Calculated properties

Formula	Space group	Case	Functional	Remark	Result
anatase TiO₂(001) hydroxylated to 4.7 terminal OH groups/nm²	-	Cl atom (in Cl2Ti; bonded to Ti; accepting an H bond from O; one of 2 alike) of the adsorbed product of the step O-H* + O-TiCl3* → (O)2TiCl2* + HCl (earlier: TiCl4 binds at O-H and loses Cl as HCl), 0.78 nm⁻² coverage	PBEsol ΔSCF on r2SCAN+rVV10 geometries	its lab check passed, but had no case like this; the real surface's full reconstruction is left out; the product may have lower forms	Cl 2p3/2 core-electron binding energy (CEBE) from the adsorbate-free substrate's vacuum level on a scale anchored to one measured line 204.42 eV
amorphous 2:2:1 indium-gallium-zinc oxide	-	Ga atom (bonded to 5 O at 1.90 to 1.97 Å), undefected host, quenched structure no. 3	DFT (r2SCAN)	such values missed their lab check; a learned potential made the glass	nuclear quadrupole coupling constant C_Q of ⁷¹Ga 13.8 MHz; electric field gradient asymmetry parameter 0.38
diamond cubic Si	Fd-3m	vacancy of Si next to interstitial Li, net spin 2 μB at charge -1 and 1 μB at charge -2	DFT (r2SCAN)	the spin is unsure; one charge would lose its carrier to a band; such values missed their lab check	energy released on relaxing charge state -1 from the equilibrium geometry of charge state -2 to its own 0.10 eV; electron–phonon coupling strength (Huang–Rhys factor) in charge state -1, from the geometry of charge state -2 4.6; effective vibrational energy ħΩ of the charge -1 state along the -1/-2 configuration coordinate 22 meV; energy released on relaxing charge state -2 from the equilibrium geometry of charge state -1 to its own 0.11 eV; electron–phonon coupling strength (Huang–Rhys factor) in charge state -2, from the geometry of charge state -1 4.8; effective vibrational energy ħΩ of the charge -2 state along the -1/-2 configuration coordinate 23 meV
uncovered (110) face of molybdenum	-	Cl atom (in Cl3Ta; bonded to Ta) of reacted TaCl5 (split into Cl3Ta (on Mo) and 2 × Cl (on Mo)), 0.89 nm⁻² coverage	r2SCAN on r2SCAN+rVV10 geometries	other products may be lower; a charge-transfer final state, so the main line may lie higher	Bader charge on core-ionised Cl, counting the hole's positive charge 0.01 e; increase in the adsorbate's Bader electron population with the core hole (an overestimate of the charge transfer) 0.87
MoSi₂	I4/mmm, no. 139	unsupported (110) film with a thickness of 1.13 nm, made, 5 atomic layers thick, top surface covered by an ordered oxygen overlayer at 5.6 atoms nm⁻²	RPBE on rescaled r2SCAN geometries	not checked against measurements	surface binding energy per adsorbed O atom with respect to ½ O₂ (negative if favourable, not ZPE-corrected) -2.81 eV
antipolar o-HfO₂ (211) film (Pbca, freestanding, 5 cation layers thick)	-	orientation referred to a 10.0 Å × 5.2 Å × 5.0 Å cell, in-plane strain ε_xx = ε_yy = +3%, uncovered faces	r2SCAN+rVV10	not checked against measurements; the k-mesh can miss a band edge	E_vac − E_VBM at the surface with the higher E_vac 6.97 eV; ionisation energy on the lower-vacuum-level side 6.26 eV; electron affinity of the surface with the higher vacuum level 2.99 eV; E_vac − E_CBM on the side where the vacuum level is lower 2.28 eV; computed band-gap energy (counting any surface states) 3.98 eV
an O vacancy holding one H in amorphous In2O3	-	mean over sites	HISS + transition-state theory with r2SCAN prefactors	a learned potential made the glass; not checked against measurements; in r2SCAN it would probably ionise first at some sites	order of magnitude (log10) of the per-second rate of the lowest-barrier hop from H on metal to hydroxyl at 100 °C, charge +1 -5.3; order of magnitude (log10) of the per-second rate of the lowest-barrier hop from H on metal to hydroxyl at 250 °C, charge +1 -0.1; order of magnitude (log10) of the per-second rate of the lowest-barrier hop from H on metal to hydroxyl at 400 °C, charge +1 2.9
amorphous Si₂N₂O surface model with NH₂, OH and NH groups at respective areal densities of 1.7, 3.4 and 3.4 nm⁻²	-	reaction O-H* + GeCl4 → O-GeCl3* + HCl, 1.18 nm² periodic slab model	HSE06-D3(BJ)//r2SCAN+rVV10	r2SCAN+rVV10 missed its lab check on barriers; its edge-sharing tetrahedra may be unusually reactive; one patch of a glass that a learned potential made; the slab has a lower form	transition-state energy relative to the separated reactants 0.04 eV
gas-phase dissociative ionization e⁻ + InMe2(NCO) → InMe2 + NCO⁺ + 2 e⁻	-	-	PBE0-D3(BJ)//ωB97X-D3(BJ)	not checked against measurements	thermochemical onset at 0 K 15.83 eV
amorphous In-Ga oxide (In:Ga = 3:1)	-	In atom (bonded to 6 O at 2.08 to 2.37 Å) (the lower in coupling of 2 such), defect-free, quenched sample 3	DFT (r2SCAN)	such values missed their lab check, which had only other elements; a learned potential made the glass; the sign means little, as η is near 1	quadrupole coupling constant C_Q of ¹¹⁵In 147 MHz; electric field gradient asymmetry parameter 0.98
the asymmetric 91° grain boundary (9 -1 2)/(0 1 -5) in C11b WSi2	-	-	PBEsol + spin-orbit coupling + Landauer transport	the same calculation in r2SCAN missed its lab check on pure metals' clean boundaries; a lower structure may exist; sensitive to the cell, as the crystal has few channels	areal resistance 12.3 fΩ m²; 1 − T̄ for electrons incident from the (9 1̄ 2) grain (T̄ = mean transmission probability) 60.8 %; 1 − T̄ for electrons incident from the (0 1 5̄) grain (T̄ = mean transmission probability) 68.1 %; conductance per area from the Landauer formula 0.05232 ×10¹⁵ S/m²
gaseous Al(SiH3)2⁻	-	anion of: bis(silyl)aluminium	ωB97M-V//ωB97X-D3(BJ)	-	spin multiplicity of the lowest electronic state 1